With r2SCAN, we obtain for the metal with the most spin at an O vacancy holding one H (charge 0; with one electron trapped on metals) in a-InGaZnO₄ at a low density of 5.24 g/cm³ (remark: not checked against measurements; a learned potential made the glass; this method's Ga and In couplings were 30 to 70% too small in two measured radicals; the isotropic part lacks core polarization; such forms are almost never the stable ones; some sites may ionize in a larger cell; some sites have a separate and much higher structure than the next lower charge's) an isotropic ¹¹⁵In hyperfine coupling (mean over 16 sites where that is In) of 5145 MHz, an isotropic ¹¹⁵In hyperfine coupling (lowest of 16 sites where that is In) of 2695 MHz, an isotropic ¹¹⁵In hyperfine coupling (highest of 16 sites where that is In) of 7109 MHz, a scatter (1σ) of the isotropic ¹¹⁵In hyperfine coupling (over 16 sites where that is In) of 1482 MHz, an isotropic ¹¹⁵In hyperfine coupling (mean over the 7 sites where it's bonded to 3 O) of 5964 MHz and an isotropic ¹¹⁵In hyperfine coupling (mean over the 9 sites where it's bonded to 4 O) of 4508 MHz.

Calculations on an In atom (neighbours O at 2.09, 2.12, 2.15, 2.18, 2.32 and 2.36 Å; nearest metal In at 2.99 Å; 4.01 Å from the defect) at an O vacancy with one H 3.0 Å away (charge 0; as H on metal; the missing O was bonded to 2 In, 1 Ga and 1 Zn; the metals nearest to the vacant site are In at 1.9 Å, In at 2.0 Å, In at 2.6 Å, In at 2.9 Å and In at 3.4 Å) in amorphous indium gallium zinc oxide with an atomic ratio of In:Ga:Zn = 2:3:1 with HSE06 on r2SCAN geometries (remark: not checked against measurements; a learned potential made the glass; the structure isn't a minimum in HSE06; this method's Ga and In couplings were 30 to 70% too small in two measured radicals; the isotropic part lacks core polarization; this form is never the stable one in HSE06) yield an isotropic ¹¹⁵In hyperfine coupling of 63.7 MHz, a principal ¹¹⁵In hyperfine value (smallest in size) of 63.0 MHz, a principal ¹¹⁵In hyperfine value (middle in size) of 63.2 MHz and a principal ¹¹⁵In hyperfine value (largest in size) of 64.8 MHz.